DFT results

When the (112̄0) surface plane of AlMgB₄ in P6/mmm (6.1 Å film) is calculated with r2SCAN, the work function is 4.66 eV.